Formula, Space group, System, Method, Separation of the neighboring ruthenium atoms pulled apart most under tensile loading to 0% strain [Å], Separation of the neighboring ruthenium atoms pulled apart most under tensile loading to 1% strain [Å], Separation of the neighboring ruthenium atoms pulled apart most under tensile loading to 2.5% strain [Å], Separation of the neighboring ruthenium atoms pulled apart most under tensile loading to 5% strain [Å], Separation of the neighboring ruthenium atoms pulled apart most under tensile loading to 7.5% strain [Å], Separation of the neighboring ruthenium atoms pulled apart most under tensile loading to 8.8% strain [Å]
RuSi, "Pm-3m, cubic", "under a constant hydrostatic pressure of 8 GPa, in tension along [100], other stresses relaxed, stress and strain counted from the hydrostatic state", r2SCAN, 2.887, 2.916, 2.959, 3.031, 3.104, 3.140